Computed values

CsAsS2 (R-3m) by DFT-PBEsol => Θ$_{D}$ (elastic) 290.7 K